The Mn_{Ga}–Be_{i} pair in alpha-gallium nitride (most favourable atomic arrangement for each defect charge) was studied in r2SCAN (remark: not checked against measurements), where its lowest eigenvalue of the elastic dipole tensor in charge state +2, with the Fermi level at the VBM (positive for lattice expansion) equals 6.0 eV, its intermediate principal component of the defect elastic dipole in charge state +2, Fermi energy at the valence-band maximum, positive for a defect that expands the host equals 13.3 eV and its P1 in the +2 charge state for EF = Ev (elastic dipole principal values ordered P1 ≥ P2 ≥ P3, positive for dilatation of the crystal) equals 13.6 eV.
Within r2SCAN, polar orthorhombic (Pca21) Hf0.75Zr0.25O2 with Ba on 6.25% of the cation sites and compensating vacancies on 3.12% of the O sites (at zero stress, single quasirandom Hf23Zr7Ba2O62 supercell without domain walls, tensor axes: 1 long axis, 3 along P (P = 0 in fluorite)) (remark: not checked against measurements) is found to have an elastic constant C11 of 336 GPa, an elastic constant C22 of 333 GPa, an elastic constant C33 of 345 GPa, an elastic constant C23 of 108 GPa, an elastic constant C13 of 97 GPa and an elastic constant C12 of 120 GPa.
the product complex of the gas-phase protolysis ReF6 + CH3CH(CH3)OH → Re(CH3CH(CH3)O)F5 + HF (multiplicity: doublet) was studied in PBE0-D3(BJ)//ωB97X-D3(BJ) (remark: not checked against measurements; strong spin-orbit coupling is left out), where its enthalpy at 298 K with respect to the infinitely separated reactants equals -87.4 kJ/mol.
CH3OH(ads) → CH2OH(ads) + H(ads) on Ir(111) at a PF3 precoverage of 2.9 nm⁻² (lateral cell area: 1.03 nm²) was studied in optB88-vdW//rev-vdW-DF2 (remark: the same calculation in rev-vdW-DF2 missed its lab check on clean surfaces' barriers; any barrier to entering the layer is left out), where its transition-state level on the energy profile, with the gas-phase reactant as zero equals 0.02 eV.
A C atom (bonded to H and 2 C; one of 2 alike) of intact adsorbed pyrrole on monoclinic ZrO2(-111) hydroxylated to 4.5 bridged OH groups/nm² (surface coverage 0.75 nm⁻²) was studied in HSE06 ΔSCF on r²SCAN+rVV10 geometries (remark: not checked against measurements), where its core-level C 1s binding-energy shift (relative to C bonded to H and 2 C in gaseous pyrrole) equals -0.76 eV.
Within rev-vdW-DF2, the reaction Ni(CH2CHCH2)2(g) + AlI3(g) + 5/2 H2(g) → NiAl(s) + 2 CH3CHCH2(g) + 3 HI(g) (remark: this method missed its lab check, putting depositions too far uphill) is found to have a ΔEel for the reaction of -0.25 eV, a thermodynamic driving force as ΔG of reaction at 200 °C, each gas at 1 bar of -0.71 eV, a thermodynamic driving force as ΔG of reaction at 300 °C, each gas at 1 bar of -0.84 eV and a thermodynamic driving force as ΔG of reaction at 400 °C, each gas at 1 bar of -0.95 eV.
Within r²SCAN ΔSCF on HSE06 geometries, a Zr atom (bonded to 6 O at 2.01 to 2.15 Å; 2.2 Å from the defect's centre; 4.7 Å into the amorphous ZrO2 from the other interface) at an O vacancy (charge +2; 5.5 Å into the amorphous ZrO2 from the interface) in a stack of ZrO2 on Al2O3 (both amorphous) (remark: atoms' shifts narrowly missed their lab check; one small model of the interface; includes a wider rearrangement of the stack) is found to have a Zr 3d binding energy shift with respect to the same atom without the defect of 0.15 eV.
the gas-phase oxidative-addition pathway from Rh(CH2CHCH2)(CO) + H2S to RhH(CH2CHCH2)(SH)(CO) was studied in PBE0-D3(BJ)//ωB97X-D3(BJ) (remark: the same calculation in ωB97M-V missed its lab check on transition metals' reaction enthalpies), where its heat of reaction ΔH at 298 K equals -95.9 kJ/mol.
Within transition-state theory on HSE06-D3(BJ)//r²SCAN+rVV10, the etch step CH3F(g) → CH3 (on 1 O) + F (on 1 Hf), with the surface's O-Hf formed, and Hf-O parted (CH3F breaking its C-F bond) on clean a-HfO2 (A = 1.19 nm² per surface cell) (remark: not checked against measurements; one patch of a glass that a learned potential made) is found to have a log10 of the reaction rate per free site (s⁻¹) from the gas at 1 Torr and 250 °C of -1.6, a log10 of the reaction rate per free site (s⁻¹) from the gas at 1 Torr and 600 °C of -0.1, a base-10 logarithm of the forward rate constant in s⁻¹ at 25 °C, with the adsorbed state as the initial state of -8.2, a base-10 logarithm of the forward rate constant in s⁻¹ at 250 °C, with the adsorbed state as the initial state of 0.5 and a base-10 logarithm of the forward rate constant in s⁻¹ at 600 °C, with the adsorbed state as the initial state of 5.2.
Within optB88-vdW//rev-vdW-DF2, the reaction SiH2I* → SiHI* + H* on Co/Si-terminated CoSi2(110) (remark: the same calculation in rev-vdW-DF2 missed its lab check) is found to have a transition-state energy relative to the adsorbed reactant of 0.19 eV.
Within BEEF-vdW on rev-vdW-DF2 geometries, an ordered monolayer of the phosphonic acid C12H11O3P (R-PO(OH)2 → RPO3H* + ½ H2, R = biphenyl-4-yl) on bare Al(111) surface (3.63 molecules per square nanometre, with 1 in the computational cell) (remark: not checked against measurements; a thicker slab binds a little more weakly) is found to have a monolayer formation energy per molecule from the uncoated substrate and the vapor (negative values favorable) of -2.81 eV.
The V_{O}–V_{O} pair in quartz-type germanium dioxide (charge +2, atom: Ge with 4 O at 1.72 to 1.92 Å, part of the defect) was studied in r2SCAN (remark: the vacancy's electrons may be shared out unevenly), where its ground-state Bader charge of Ge equals 2.48 e and its Ge Bader charge variation ΔQ with respect to the perfect lattice equals -0.04 e.
Within r²SCAN+rVV10, monoclinic Y:HfO2 (space group P21/c) with 6.25% Y on the cation sublattice, 1.56% compensating vacancies on the O sublattice and sequential dopant filling of adjacent cation layers perpendicular to the polar phase's c axis (no applied stress or strain, modeled with a Hf30Y2O63 cell) (remark: not checked against measurements) is found to have an energy relative to the polar orthorhombic Pca2_1 phase of -35.0 meV per formula unit.
Within r²SCAN + Kubo-Greenwood on PBEsol geometries, a-Ni54Al36C10 (prepared by melt quenching, static atoms) (remark: this method missed its lab check on glasses; some light atoms bonded to each other; not fully relaxed; a learned potential made the glass) is found to have a zero-temperature resistivity of 155 uOhm cm.
Within r²SCAN+rVV10//rev-vdW-DF2, the surface reaction Rh(CH2CHCH2)3_ads → Rh(CH2CHCH2)2(CH2CHCH)_ads + H_ads on Rh(111) with 12.7 × 10¹⁴ cm⁻² of preadsorbed H (lateral cell area: 1.57 nm²) (remark: the same calculation in rev-vdW-DF2 missed its lab check on clean surfaces' barriers; the clean surface was searched harder than the layer; the slab's lower magnetic state isn't used; it binds differently on the clean surface) is found to have a difference in gas-referenced transition-state energy between the covered and clean surfaces (covered − clean) of 0.20 eV.
Within r2SCAN, a self-supporting film (orientation (001), thickness 3.08 nm) of diplatinum silicide (Pt2Si) [#139] (21 atomic planes, both outermost planes Si, [010] transport at 300 K, from projections onto atom-centered spheres) is found to have a proportion of the total ballistic conductance G_bal in atomic plane 1 from the top (a plane of silicon) of 2.5 %, a proportion of the total ballistic conductance G_bal in atomic plane 2 from the top (a plane of platinum) of 8.0 %, a proportion of the total ballistic conductance G_bal in atomic plane 3 from the top (a plane of silicon) of 0.7 %, a proportion of the total ballistic conductance G_bal in atomic plane 4 from the top (a plane of platinum) of 8.8 %, a proportion of the total ballistic conductance G_bal in atomic plane 5 from the top (a plane of silicon) of 1.0 % and a proportion of the total ballistic conductance G_bal in atomic plane 6 from the top (a plane of platinum) of 8.4 %.
Within r2SCAN, interstitial H in amorphous In-W oxide (In:W = 5:1) (Fermi level at the conduction band minimum, against ½H2) (remark: a learned potential made the glass; not checked against measurements; single trapped electrons weren't searched, and may be lower in hybrids) is found to have a σ(E_f) at the most stable site across samples, q = +1 of 0.13 eV and an inter-sample SD of ΔEf at the energetically preferred site in the -1 charge state (only the hydride included in the -1 state) of 0.09 eV.
An N atom (bonded to 1 Al at 1.89 Å and 3 Ga at 1.95 to 1.97 Å; 3.9 Å from the defect's centre; 6.1 Å into the Al0.25Ga0.75N from the interface at the N face (000-1) of Al0.25Ga0.75N) at interstitial H (charge -1; 4.8 Å into the Al0.25Ga0.75N from the interface at the N face (000-1) of Al0.25Ga0.75N) in a stack of (0001) Al0.25Ga0.75N capped with Al2O3 was studied in HSE06 (remark: one small model of the interface; the glass has partly ordered), where its q_IAO(N) in the ground state equals -0.91 e.
Within r²SCAN+rVV10, a wurtzite Al0.67Sc0.33N(0001) capacitor with short-circuited Pt(111) electrodes (8 cation planes thick, ordered alloy with zigzag chains of the rarer cation, fcc Pt strained to fit the film, abrupt single-domain model, with Ta in place of the metal of the electrode's first plane at its top interface, polarized toward the top interface, planes counted from the interface that the polarization points away from) (remark: not checked against measurements; an electrode reconstructed) is found to have a DOS at the Fermi level in cation layer 1 of 0.021 per eV per cation, a DOS at the Fermi level in cation layer 2 of 0.0032 per eV per cation, a DOS at the Fermi level in cation layer 3 of 0.00035 per eV per cation, a DOS at the Fermi level in cation layer 4 of 8.1e-05 per eV per cation, a DOS at the Fermi level in cation layer 5 of 0.00025 per eV per cation and a DOS at the Fermi level in cation layer 6 of 0.00091 per eV per cation.
Within r²SCAN+rVV10, 1L SnSiSSe (SnS-type, top Si/Se, bottom Sn/S) (second-lowest form kept from a search in a 2×2 cell, on the polar form's lattice, space group P1) (remark: not checked against measurements; the gap closes away from the polar form, so it's sensitive to the k-mesh; only roughly relaxed, and may have returned to the polar or another known form) is found to have an E − E_polar of -99.00 meV per 4-atom cell.
Within r²SCAN+rVV10, a free-standing (111) slab of polar orthorhombic (Pca21) Hf0.5Zr0.5O2 with 10 cation layers (polar axis along c, alternating Hf and Zr planes, 4 H2O adsorbed on each surface and 1 H⁺ transferred from the positive to the negative surface per 45 Å² cell) (remark: not checked against measurements) is found to have a specific surface energy (mean of both faces, relative to the crystal and free H2O at 0 K) of -0.30 J/m^2, an E_rel w.r.t. monoclinic P21/c bulk and H2O(g) at 0 K of -4.3 meV per cation, a ΔE_bulk of the parent phase relative to the m-phase (P21/c) of 38.7 meV per cation and a H2O uptake energy per cell with respect to the clean slab (negative values favor uptake) of -12.023 eV.
The O_{N}–H_{i} pair in zincblende boron nitride (charge +1, spin 1/2, about C3v symmetry, nucleus: N with 4 B at 1.54 to 1.57 Å, 4.54 Å from the atom with the most spin, mean of 3 alike) was studied in r²SCAN on HSE06 geometries (remark: this charge is never the stable one), where its ¹⁴N quadrupole coupling constant e²qQ/h equals -0.18 MHz and its site spin magnetisation (Voronoi-cell integration) equals 0.009 electrons.
Within binary-encounter-Bethe (BEB) theory on G0W0 levels//ωB97X-D3(BJ), gaseous NFCl (name: chlorofluoronitrogen) (remark: this method missed its lab check) is found to have a maximum total electron-impact ionization cross section of 5.91 Å².
Within HSE06 band edges on the r²SCAN+rVV10 line-up, a shorted capacitor of tetragonal (P4mm) BaTiO3 (001) between Pt(001) electrodes (17 cation planes thick, ending in TiO2, fcc Pt strained to fit the film, abrupt single-domain model, with Nb in place of all the outermost cations at its top interface, polarized toward the top interface, reached by spontaneous reversal from the opposite polarity) (remark: this method missed its lab check) is found to have a conduction-band offset from the electrode Fermi level (P away from the interface) of 0.82 eV, an electron barrier height for polarization directed toward the interface of 1.09 eV, a hole injection barrier at the electrode from which the polarization points away of 2.52 eV and a φBp at the interface where P points from the film into the electrode of 2.25 eV.